Crystal, Case, Theory, Remark, Bader charge on the attacked Se atom [e], Bader charge on the leaving Se atom [e], q_Bader(Cl of the molecule) [e], Partial charge (Bader) on the transferred H [e]
As₂Se₃ in the amorphous state, "reaction Se-Se + HCl → Se-Cl + H-Se of one molecule with one Se-Se bond, at one 2.33 Å bond picked as typical, with the attacked Se bonded to 1 Se and 1 As, and the leaving Se to 1 Se and 1 As at an angle of 108° to the bond, with the molecule beside it, before it reacts", r2SCAN+rVV10, a learned potential made the glass, -0.15, -0.15, -0.41, 0.32
amorphous GeSe2, "reaction Se-Se + HCl → Se-Cl + H-Se of one molecule with one Se-Se bond, at one 2.35 Å bond picked as typical, with the attacked Se bonded to 1 Se and 1 Ge, and the leaving Se to 1 Se and 1 Ge at an angle of 99° to the bond, at the transition state", r2SCAN+rVV10, a learned potential made the glass; other bonds change too, -0.13, -0.56, -0.51, 0.30